Computed values

crystal, case, functional, remark, result
"hydroxylated MgO(111), with 13.1 bridging OH per nm²", "recoil ejection of OH from the surface, OH launched as a whole along the outward normal, its O having 3 bonds to surface Mg and lying 0.96 Å below the outermost atom, 0.91 nm² surface cell, T = 0 K", r2SCAN molecular dynamics, not checked against measurements, "estimated residual outward kinetic energy of OH after escape, for a recoil energy of 7.394 eV 0.61 eV; estimated residual outward kinetic energy of OH after escape, for a recoil energy of 8.706 eV 1.83 eV"
"GaAs(110), with one OH on each top Ga and one H on each top As", "recoil ejection of OH from the surface, kick along the outward normal to the group OH as a whole, which has 1 O-Ga bond to the surface and whose O lies 0.49 Å below the highest atom, 1.35 nm² cell at 0 K", r2SCAN molecular dynamics, not checked against measurements, "estimated residual outward kinetic energy of OH after escape, for a recoil energy of 4.743 eV 0.12 eV; estimated residual outward kinetic energy of OH after escape, for a recoil energy of 6.211 eV 1.75 eV"